Calculated properties

- diamond cubic Si, Cr interstitial complexed with B at a substitutional site (Cr<sub>i</sub>–B<sub>Si</sub>), charge 0, C3v symmetry, local vibrational mode: the only one found about its light atoms: PBEsol at r2SCAN's lattice (remark: further local modes may be missing) harmonic wavenumber (64-site cell, one k-point) 672 cm-1
- 2H-MoS<sub>2</sub> in P6<sub>3</sub>/mmc, hexagonal, H interstitial complexed with Se at the S position (H<sub>i</sub>–Se<sub>S</sub>), 2H polytype, experimental lattice, charge 0, C1 symmetry: r2SCAN bond length H-S (at the defect) 1.398 Å, net spin moment 1 μB
- B1 MgO, O-site vacancy complexed with Ga at the Mg position (V<sub>O</sub>–Ga<sub>Mg</sub>), charge -1, atom: Mg with 5 O at 2.10 to 2.14 Å, 2.1 Å from the defect: HSE06 ΔSCF on r2SCAN geometries (remark: such values missed their lab check, which had only other elements; the frozen core may make Mg's shifts 10 to 20% too large; less sure, as charge may have moved towards the hole) core-level Mg 2p binding-energy shift (relative to the perfect crystal) -1.20 eV
- the aqueous cleavage of the Ge-O bond of Ge(GeH3)3-OH (a cluster model of germanium) by F⁻, 3 further explicit waters, etchant at 1 mol/L, associative path: LC-ωPBE-D3(BJ)/SMD//B3LYP-D4 (remark: this method missed its lab check; the change with temperature is unreliable; rough, as its top isn't a saddle) log10 of the Eyring rate per bond in s⁻¹ (80 °C, 1 mol/L of etchant) -1.0
- WSi<sub>2</sub> in I4/mmm, tetragonal, W_Si-V_Si pair: PBEsol (remark: the same calculation in r2SCAN missed its lab check on diffusion in compounds) migration barrier (in the basal plane) 1.21 eV
- H interstitial at the coincidence-site interface between θ-CuAl<sub>2</sub>(001) (Al-terminated) and WC-type TaN(0001) (N-terminated), 1.08 nm² of interface per solute atom, surface cell ratio 3:15, relative rotation 15°, residual TaN strain 0.1% / -3.7%: r2SCAN (remark: not checked against measurements; an idealized interface, with no sites tried inside the TaN) segregation energy from an interstitial site in bulk CuAl2 (negative if bound) (most stable site) -0.54 eV
- InGaZnO<sub>4</sub> in P2/m, monoclinic, interstitial O complexed with W at the In position (O<sub>i</sub>–W<sub>In</sub>), cations ordered, In site, first shell of 6 O with mean distance 2.19 Å, m<sub>tot</sub> = 1 μB at q = +2 and 0 μB at q = +1, metastable (not lowest-energy) state at q = +1: HSE06 (remark: one charge is never the lowest (negative U); such barriers missed their lab check, and real ones can be far lower) classical capture barrier from the configuration-coordinate curves (electron capture at charge +2) 0.06 eV, Marcus capture barrier (electron capture at charge +2) 0.05 eV, classical capture barrier from the configuration-coordinate curves (hole capture at charge +1) 0.01 eV, Marcus capture barrier (hole capture at charge +1) 0.01 eV
- amorphous In-Ga-Zn oxide (In:Ga:Zn = 1:2:1), Zn atom (bonded to 4 O; 1.90 Å from the defect) at an O vacancy holding one H (charge +1; as H on metal; the missing O was bonded to 1 In and 2 Zn; nearest metals Zn at 1.9 Å, In at 1.9 Å, Zn at 1.9 Å, Ga at 3.5 Å and Ga at 3.7 Å): r2SCAN (remark: not checked against measurements; a learned potential made the glass; includes a lasting rearrangement of the glass; without the cell's charged background, about 0.2 eV higher per unit of positive charge; with the core hole its sign may differ) initial-state Zn 1s binding-energy shift (relative to its element's mean in the defect-free film) 0.55 eV, initial-state Zn 1s binding-energy shift (relative to the same atom without the defect) 0.64 eV
- gaseous LaCl3(NH3), name: amminetrichlorolanthanum: G0W0@ωB97X-D3(BJ)//ωB97X-D3(BJ) (remark: not checked against measurements) binding energy of occupied level 7 (counted from the highest, with levels of like energy grouped) 23.4 eV, binding energy of occupied level 8 (counted from the highest, with levels of like energy grouped) 26.5 eV, binding energy of occupied level 9 (counted from the highest, with levels of like energy grouped) 26.9 eV, binding energy of occupied level 10 (counted from the highest, with levels of like energy grouped) 30.0 eV
- amorphous indium gallium oxide with an atomic In:Ga ratio of 3:1, O atom (bonded to 3 In and 1 Ga; 3.88 Å from the defect) at an O vacancy holding two H (charge 0; as two H on metals; the missing O was bonded to 4 In; nearest metals In at 2.2 Å, In at 2.2 Å, In at 2.2 Å, In at 2.4 Å and In at 3.7 Å): HSE06 on r2SCAN geometries (remark: such values missed their lab check; a learned potential made the glass; the sign means little, as η is near 1) quadrupole coupling C_Q of ¹⁷O -3.40 MHz
- bare Cu(111), N atom (in H3N2; bonded to H and N, and to 2 Cu of the surface) of the adsorbed product of the step N2H4 → NHNH2* + H* (N2H4 dissociates at a bond to H), coverage 1.14 per nm²: PBEsol ΔSCF on r2SCAN+rVV10 geometries (remark: the product may have lower forms) core-level N 1s binding energy (from the Fermi level, calibrated to one measured line) 398.77 eV
- amorphous In-Ga-Zn-O (In:Ga:Zn = 1:1:4), O atom (bonded to 1 In and 3 Zn; 3.07 Å from the defect) at an O vacancy with one H 3.0 Å away (charge -1; as H on metal; the missing O was bonded to 1 In and 2 Zn; the metals nearest to the vacant site are In at 1.5 Å, Zn at 1.7 Å, Zn at 2.6 Å, Ga at 3.1 Å and Zn at 3.1 Å): HSE06 on r2SCAN geometries (remark: such values missed their lab check; a learned potential made the glass; metals trap two of the electrons, and in HSE06 such forms are almost never as stable as charge +1) quadrupole coupling C_Q of ¹⁷O 3.70 MHz